{"formula": "N_O-H complex near the a-Al2O3/a-InGaZnO4 interface", "case": "6.5 Å into the amorphous InGaZnO4 from interface 1", "xc": "HSE06", "remark": "one site in one model; the passivant doesn't stay bonded at the defect; includes a wider rearrangement of the stack; not checked against measurements", "binding energy (positive if bound) relative to interstitial H 4.7 Å into the amorphous InGaZnO4 (Fermi level at the CBM of amorphous InGaZnO4) [eV]": -0.03}